r²SCAN predicts that the (100) surface of Ba2MgAsSb [Cmc21] (9.5 Å film) has a surface formation energy of 0.72 J m-2.

HSE gives the (010) facet of Bi3 Ni1 [Pnma] (10.2 Å film) (remark: doubtful: it includes the strain energy of another functional's geometry) a surface formation energy of 0.47 J m-2.

PET-MAD-S 1.6 (machine-learned potential) gives the (110) facet of Mo2 Ta3 [I4/mmm] (6.8 Å film) a surface formation energy of 2.92 J m-2.

optB88-vdW predicts that the (100) facet of N2 Ti1 Zr2 [C2/m] (9.2 Å film) (remark: doubtful: it includes the strain energy of another functional's geometry) has a surface formation energy of 2.78 J m-2.

HSE gives the (11-20) facet of La1 P1 Pd1 [P63/mmc] (4.2 Å film) (remark: doubtful: it includes the strain energy of another functional's geometry) a surface formation energy of 1.19 J m-2.

PET-OMAD-S (machine-learned potential) gives the (110) facet of Al2 Ir1 Ru3 Ta2 [P4mm] (6.5 Å film) a surface formation energy of 2.34 J m-2.

PET-MAD-S 1.6 (machine-learned potential) gives the (001) surface of Ti2NbCN2 [I4/mmm] (12.8 Å film) a surface formation energy of 1.38 J m-2.

HSE predicts that the (010) facet of In1 Li1 Mg1 O3 [Imm2] (6.4 Å film) has a surface formation energy of 0.91 J m-2.

HSE gives the (110) facet of Nb2 Ru5 Ti3 [P4/mmm] (8.7 Å film) (remark: doubtful: it includes the strain energy of another functional's geometry) a surface formation energy of 2.57 J m-2.

PET-MAD-S 1.6 (machine-learned potential) predicts that the (010) surface of Sr2GeNAs [P21/m] (3.9 Å film) has a surface formation energy of 0.48 J m-2.

HSE gives the (11-20) facet of Al3 As5 B1 In1 [R3m] (7.9 Å film) (remark: doubtful: it includes the strain energy of another functional's geometry) a surface formation energy of 0.51 J m-2.

r²SCAN predicts that the (010) facet of B2 Ni1 W2 [Immm] (6.8 Å film) has a surface formation energy of 3.30 J m-2.

r2SCAN+D3(BJ)-ATM+SOC gives the (100) surface of Th2Pd2In [P4/mbm] (11.7 Å film) (remark: doubtful: it includes the strain energy of another functional's geometry) a surface formation energy of 1.76 J m-2.

SevenNet-0 (machine-learned potential) predicts that the (11-20) facet of Ag1 Al1 Zr1 [P-6m2] (9.0 Å film) has a surface formation energy of 1.33 J m-2.

GGA-PBEsol gives the (100) facet of Al1 In1 S2 [C2] (20.0 Å film) a surface formation energy of 0.08 J m-2.

MS-B86bl predicts that the (100) facet of Mg1 Ti1 Zn1 [P4/nmm] (7.9 Å film) (remark: doubtful: it includes the strain energy of another functional's geometry) has a surface formation energy of 1.37 J m-2.

GGA-PBEsol gives the (110) facet of Ce2 Si7 [Cmmm] (5.7 Å film) a surface formation energy of 1.27 J m-2.

PET-OMat-S (machine-learned potential) gives the (100) facet of Al1 Fe2 Pd8 [C2/m] (19.8 Å film) a surface formation energy of 1.66 J m-2.

r²SCAN gives the (11-20) facet of Co1 Ni3 Pt2 [P3m1] (5.3 Å film) a surface formation energy of 2.10 J m-2.

r²SCAN predicts that the (100) facet of As2 Ir2 Sr1 [I4/mmm] (8.1 Å film) has a surface formation energy of 0.89 J m-2.

GGA-PBEsol gives the (100) facet of Co3 Ni1 Pt4 [I4/mmm] (7.5 Å film) a surface formation energy of 2.55 J m-2.

GGA-PBEsol gives the (010) facet of Al1 Co1 Cu2 [C2/m] (4.0 Å film) (remark: doubtful) a surface formation energy of 2.19 J m-2.

LDA predicts that the (001) facet of Ba1 In2 Ir4 Sn4 [I-42m] (9.6 Å film) (remark: doubtful: it includes the strain energy of another functional's geometry) has a surface formation energy of 1.61 J m-2.

PET-OMat-S (machine-learned potential) predicts that the (10-10) facet of Al4 Ge2 La1 Ni1 [R-3m] (4.7 Å film) has a surface formation energy of 1.09 J m-2.

N12 gives the (110) facet of Co1 V1 [Pm-3m] (8.1 Å film) (remark: doubtful: it includes the strain energy of another functional's geometry) a surface formation energy of 2.48 J m-2.

HISS gives the (100) facet of Co2 Fe1 Pt1 [I-4m2] (3.6 Å film) (remark: doubtful: it includes the strain energy of another functional's geometry) a surface formation energy of 1.57 J m-2.

GGA-PBEsol predicts that the (100) facet of As1 Ga3 In2 P4 [Imm2] (6.0 Å film) has a surface formation energy of 0.79 J m-2.

GGA-PBEsol gives the (11-20) facet of Au1 In4 Sb1 [R-3m] (6.9 Å film) a surface formation energy of 0.52 J m-2.

HSE gives the (110) facet of Au1 Ca2 Pd1 [Fm-3m] (7.5 Å film) (remark: doubtful: it includes the strain energy of another functional's geometry) a surface formation energy of 0.67 J m-2.

PET-MAD-S 1.6 (machine-learned potential) predicts that the (11-20) facet of In1 Sn3 [P-6m2] (6.6 Å film) has a surface formation energy of 0.18 J m-2.

r2SCAN+SOC gives the (10-10) facet of β-Nb2C (15.6 Å film) (remark: doubtful: it includes the strain energy of another functional's geometry) a surface formation energy of 3.09 J m-2.

HSE predicts that the (11-20) facet of As1 Hg2 K2 Sb1 [P3m1] (9.3 Å film) (remark: doubtful: it includes the strain energy of another functional's geometry) has a surface formation energy of 0.27 J m-2.